Within r²SCAN+U, GaMnBaF$_7$ (C2/c) is found to have an E$_f$ of -3.4 eV/atom.

Within r²SCAN, CoSc$_2$Si$_2$ (C2/m) is found to have an E$_f$ of -0.8 eV/atom.